Computed values

compound; space group; case; functional; remark; result
Sc-doped wurtzite AlN with Sc on 25% of cation sites; -; (0001) film, +2% epitaxial strain, one Al36Sc12N48 SQS supercell; r²SCAN+rVV10; the same calculation in HSE06 missed its lab check; computed band gap (counting any defect levels) 3.5 eV
silicon carbodiimide nitride; Aea2; interstitial O atom; HSE06; this charge state isn't settled; "nearest-neighbour distance dNN of O (neighbour: N), charge +1 1.32 angstrom; nearest-neighbour distance dNN of O (neighbour: N), charge 0 1.46 angstrom; nearest-neighbour distance dNN of O (neighbour: Si), charge -2 1.68 angstrom"
Cu(100) with a terrace Cl density of 1.0 per nm²; -; etch step *CuCl + *Cl → CuCl2(g) (the Cu is an adatom, and takes Cl from the terrace), in-plane supercell area: 1.01 nm2; rev-vdW-DF2//r²SCAN+rVV10; "not checked against measurements; a higher saddle may lie on the way; its electronic state is in doubt; the open-shell product is less sure"; overall energy barrier, desorption included (largest energy rise from any state to any later state) 3.25 eV
CHC(C)C adsorbed on the Ni(111) surface; -; -; RPBE//rev-vdW-DF2; the same calculation in rev-vdW-DF2 missed its lab check; formation energy referenced to gas-phase CH4 and H2 8.18 eV
amorphous InGaZnO_x (In/Ga/Zn molar ratio 10/1/1); -; "O atom (neighbours Ga at 1.90 Å (which has 4 O), In at 2.09 Å (5 O), In at 2.29 Å (6 O), In at 2.29 Å (4 O); 2.69 Å from the defect) at an O vacancy (charge 0; the missing O was bonded to 3 In; nearest metals In at 2.0 Å, In at 2.1 Å, In at 2.3 Å, In at 2.9 Å and Zn at 3.2 Å)"; LAK on r²SCAN geometries; "such values missed their lab check; a learned potential made the glass; it may ionize in a larger cell"; "¹⁷O quadrupole coupling C_Q (eQV_zz/h) 3.07 MHz; electric field gradient asymmetry parameter 0.50"
amorphous In-Ga-Zn oxide (In:Ga:Zn = 1:3:2); -; "O atom (bonded to 1 In, 1 Ga and 1 Zn; 3.83 Å from the defect) at interstitial H (charge +1; as a hydroxyl; nearest metals Ga at 2.4 Å, In at 2.7 Å, In at 2.7 Å, Ga at 3.0 Å and Zn at 3.3 Å)"; LAK on r²SCAN geometries; "such values missed their lab check; a learned potential made the glass; the sign means little, as η is near 1"; ¹⁷O quadrupole coupling C_Q (eQV_zz/h) -4.08 MHz
bare TiSi2(001) in the C54 phase; -; "reaction Hf(NMe2)4 → C8H23HfN4* + H* (by C-H scission; Hf(NMe2)4 = tetrakis(dimethylamido)hafnium) at a full inhibitor layer of bis(dimethylamino)dimethylsilane (bound by SiMe2(NMe2)2 → SiC4H12N* + C2H6N*; 1.3 per nm²), 1.57 nm² periodic slab model"; r²SCAN+rVV10; the slab has a lower form; "interatomic distance between the reacting carbon and hydrogen atoms at the transition state 1.88 angstrom; interatomic distance between the reacting hydrogen and silicon atoms at the transition state 1.69 angstrom; interatomic distance between the reacting carbon and silicon atoms at the transition state 2.86 angstrom"
vacancy-compensated Y-doped Pca2₁ Hf0.25Zr0.75O2, Y on 12.5% of cation sites and vacancies on 3.12% of O sites; -; fully relaxed, single Zr21Hf7Y4O62 SQS; HSE06; "not checked against measurements; a more distorted form of the stress-free polar phase is lower"; "bulk modulus K (VRH) 203 GPa; VRH shear modulus 89 GPa"
the reaction Rh(C2H4)2(Cp)* + O* → Rh(cyclo[CCHCHCHCH])(C2H4)2* + OH* on Rh(211); -; -; r²SCAN+rVV10//rev-vdW-DF2; "the same calculation in rev-vdW-DF2 missed its lab check; the slab's lower magnetic state isn't used"; barrier height from the separately adsorbed reactants 1.37 eV
cubic indium oxide; -; Ni atom occupying an In lattice site, 1 × 10²⁰ cm⁻³ defects in the +1 charge state on S6 indium sites, excluding phonon scattering by free carriers; HSE06 (partly with r²SCAN force constants) + T-matrix and Boltzmann transport; "the same calculation in r2SCAN missed its lab check on dopants that give free carriers; the change in the bonds probably reaches beyond the atoms calculated"; "mean rate of pure mass-difference scattering of phonons by defects at 0.5 THz 0.0035 ns⁻¹; mean rate of pure mass-difference scattering of phonons by defects at 1 THz 0.053 ns⁻¹; mean rate of pure mass-difference scattering of phonons by defects at 1.5 THz 0.27 ns⁻¹; mean rate of pure mass-difference scattering of phonons by defects at 2 THz 0.90 ns⁻¹; mean rate of pure mass-difference scattering of phonons by defects at 3 THz 9.0 ns⁻¹; mean rate of pure mass-difference scattering of phonons by defects at 4 THz 22 ns⁻¹"
otherwise clean GaN(11-20); -; reaction C2H5* + H* → C2H6(g) (recombinative desorption) at two bonded surface atoms (Ga-C2H5 and N-H), 1.14 nm² cell; r²SCAN+rVV10; not checked against measurements; "ΔE_rxn (separated products) 0.95 eV; energy of reaction to the adsorbed products (desorption not included) 0.56 eV; energy needed to release the adsorbed product into the gas phase 0.39 eV"
splitting of the silicon model compound Si(SiH3)F2-SiH3 at the Si-Si bond by the F⁻ anion in water; -; 3 additional explicit water molecules, 1 M etchant, associative mechanism; PBE0-D3(BJ)/SMD//B3LYP-D4; this method missed its lab check; "Gibbs energy of activation at 25 °C taken as the largest increase from the reactants or any preceding minimum 59.9 kJ/mol; base-10 logarithm of the per-bond Eyring rate in s⁻¹ at 25 °C and an etchant concentration of 1 mol L⁻¹ 2.3"
GaF3 (01-12) facet at its site of sixfold coordination; -; top Ga atom (originally bonded to 6 F) carrying 1 CH3 (the surface has 1 F fewer), in-plane supercell area: 2.01 nm2; r²SCAN+rVV10; a state may be metastable; "Bader charge of the Ga atom 1.90 e; sum of the Bader charges of the ligands -0.29 e; Δz of the Ga atom (positive outward) 0.16 angstrom; shortest Ga–surface bond length 1.98 angstrom; Nb(Ga–surface), remaining 5"
one Hf atom on free-standing monolayer h-BN with a six-atom hole (one ring) whose 6 rim atoms each carry one H; -; at the transition state for passing through; r²SCAN+rVV10; -; "out-of-plane distance from the center plane of the sheet 0.57 angstrom; electrons lost by Hf according to Bader charge analysis 1.14 e; Hirshfeld magnetic moment of Hf 1.37 Bohr magnetons; total magnetization 2 Bohr magnetons; closest Hf–H distance 1.96 angstrom; closest Hf–N distance 2.30 angstrom"
ruthenium at the coincidence-lattice interface between the (001) faces of Cu and TiN; -; A = 0.83 nm² per solute, coincidence lattice of 13:9 surface meshes, azimuthal rotation 33.7°, TiN strained by 1.5% and 1.5%; r2SCAN; "not checked against measurements; an idealized interface, with no sites tried inside the TiN"; fracture-surface segregation energy of a solute from a substitutional site in bulk Cu to the TiN fracture surface, negative if bound 1.88 eV
Ru atom inserted into amorphous HfO2; -; averaged over cells with only the lowest-energy site of each counted; HSE06 on r²SCAN geometries; "not checked against measurements; a learned potential made the glass"; "(4+/3+) level relative to the valence band maximum 1.74 eV; (3+/2+) level relative to the valence band maximum 2.24 eV; (2+/+) level relative to the valence band maximum 3.18 eV; (+/0) level relative to the valence band maximum 3.25 eV; (0/-) level relative to the valence band maximum 4.53 eV"
layered hexagonal Zn0.67Mg0.33O with Sn donors on 2.08% of the cation sublattice and compensating metal-site vacancies on 2.08% of it, flat layers imposed; -; fully relaxed, single Zn30Mg16SnO48 SQS; HSE06 on r²SCAN+rVV10 geometries; this method missed its lab check; computed band gap (counting any defect levels) 3.2 eV
Ti segregated at the Σ9 (221)[1-10] symmetric tilt grain boundary in bcc Mo; -; substituted for Mo where the boundary is most open, one solute atom per 0.89 nm² of grain boundary; r2SCAN; this method missed its lab check; segregation energy relative to a substitutional site in bulk Mo (negative = favorable segregation) -0.29 eV
ionization of neutral ZrF3(OH)(H2O)4 in water yielding the ZrF3(OH)2(H2O)⁻ anion, H⁺ and 2 H2O; -; -; r²SCAN-D4/SMD//B3LYP-D4 with 12 explicit outer waters; "the same calculation in ωB97M-V/SMD missed its lab check; the method's mean absolute error on like measurements is 2.6 log units"; pK_a at 25 °C 2.8
Pca2_1 ZrO2 (001) slab in vacuum (6 cation layers); -; polar axis ∥ c, biaxial strain ε = +1.5%, uncapped, P+ and P− faces as in the as-cut film; r²SCAN on r²SCAN+rVV10 geometries; not checked against measurements; E_bulk(parent crystal, same strain) − E_bulk(monoclinic P21/c, unstrained) 63.7 meV per cation
NiPdP; P-62m; at the r2SCAN equilibrium geometry; LAK + Boltzmann transport with a constant mean free path; "the same calculation in r2SCAN missed its lab check; a component's sign depends on the scattering that is assumed"; "ordinary low-field Hall coefficient RH for B ∥ a at 295 K (negative for electrons) 0.770 ×10⁻¹⁰ m³/C; low-field ordinary Hall coefficient RH at 295 K for B ∥ c 0.199 ×10⁻¹⁰ m³/C; directionally averaged low-field Hall coefficient R0 at T = 295 K 0.580 ×10⁻¹⁰ m³/C"
gaseous AlCl2(dmp)⁺; -; doublet, cation of: dichloro(3-dimethylaminopropyl)aluminium; ωB97X-D3(BJ); -; "Al Hirshfeld charge 0.50 e; net charge on each Cl atom from Hirshfeld population analysis -0.14 e; Hirshfeld charge on the 3-dimethylaminopropyl ligand 0.78 e; Hirshfeld Nα − Nβ for the Al atom 0.12; Hirshfeld spin density on each chlorine atom 0.03; Hirshfeld spin population on the 3-dimethylaminopropyl ligand 0.80"
gallium arsenide; -; complex formed by a N atom occupying an As lattice site and an interstitial H atom, charge +1, C3v symmetry, local vibrational mode: the 4th highest of 4; r2SCAN; -; "Δω_harm (H→D at the defect) -10.7 cm^-1; H/D wavenumber ratio in the harmonic approximation on deuteration of the defect 1.027; change in harmonic vibrational frequency on ¹⁵N labelling of the ¹⁴N atom of the defect -10.9 cm^-1"
CH3C* → CH3* + C* on Pt(111); -; -; rev-vdW-DF2; -; "C–C distance at the transition state (breaking bond) 2.00 angstrom; magnitude of the TS imaginary frequency with the slab atoms held fixed 348 cm^-1; net Bader charge of the adsorbate at the transition state -0.12 e; zero-point vibrational energy correction to the forward reaction barrier -0.07 eV"